Simulation summary

At the r2SCAN level, Rb₂TeO₂F₄ (No. 87) (-0.8% uniaxial strain parallel to [001]) shows an atomic volume of 19 Å3/atom.